First-principles data

At the DD-RSH-CAM level, a K_Ge center in GeSi₃ [P4̄m2] (an ordered alloy) shows a distance from the K atom to its nearest neighbour, Si (charge +1) of 2.94 Å, a displacement of the K atom from the lattice site (charge +1) of 1.19 Å, a distance from the K atom to its nearest neighbour, Si (charge 0) of 2.93 Å, a displacement of the K atom from the lattice site (charge 0) of 1.11 Å, a distance from the K atom to its nearest neighbour, Si (charge -1) of 3.04 Å and a displacement of the K atom from the lattice site (charge -1) of 1.11 Å.